Task: estimate the DD-RSH-CAM result for Mg at an interstitial site in Ge4SeS3 in P-1, #2 (ordered alloy) (remark: a further charge may be stable; a lower state may be missing; the guest may have taken a host atom's site; this method missed its lab check).
Answer: lowest stable defect charge state 0.00 e

Task: estimate the DD-RSH-CAM result for W at an interstitial site in Ga7AlAs8 in F-43m, #216 (ordered alloy) (remark: a lower state may be missing; a further charge may be stable; this method missed its lab check).
Answer: lowest stable defect charge state 0.00 e

Task: estimate the DD-RSH-CAM result for a Rh-on-Al substitution in zincblende aluminum monophosphide.
Answer: lowest stable defect charge state -1 e

Task: estimate the r²SCAN+rVV10 with HSE06 band edges result for a Pd-on-Mg substitution in MgZnSe2 in P-4m2, #115 (ordered alloy) (remark: a charge may not be stable).
Answer: lowest stable defect charge state -2 e

Task: estimate the HSE result for an Er-on-Mg substitution in Mg3CdTe4 in P-43m, #215 (ordered alloy) (remark: this method missed its lab check).
Answer: lowest stable defect charge state -1 e

Task: estimate the r²SCAN with HSE06 band edges result for Pt at an interstitial site in silicon carbodiimide nitride in Aea2, #41 (remark: a lower state may be missing; a charge may not be stable; the carriers may be the host's own; a further charge may be stable).
Answer: lowest stable defect charge state -3 e

Q: What does r²SCAN with HSE06 band edges give for an Au-on-Hf substitution in hafnium(IV) silicate in I4_1/amd, #141?
A: The lowest stable defect charge state is -3 e.

Task: estimate the HSE result for interstitial Mn in α-AlF3 in R-3c (remark: a lower state may be missing; the guest may have taken a host atom's site; this method missed its lab check).
Answer: lowest stable defect charge state -1 e

Task: estimate the HSE result for an Ir-on-Ga substitution in GaAl7N8 in Cm, #8 (ordered alloy) (remark: a charge may not be stable).
Answer: lowest stable defect charge state -3 e

Q: What does HSE give for Co on Sr's site in cubic SrTiO3 in Pm-3m (remark: this method missed its lab check)?
A: The lowest stable defect charge state is 0.00 e.

Task: estimate the HSE result for a Mn-on-Ga substitution in Ga3AlP4 in P-43m, #215 (ordered alloy) (remark: this method missed its lab check).
Answer: lowest stable defect charge state -1 e

Q: What does DD-RSH-CAM give for a C-on-Al substitution in InAl3As4 in P-43m, #215 (ordered alloy) (remark: a charge may not be stable; this method missed its lab check)?
A: The lowest stable defect charge state is -2 e.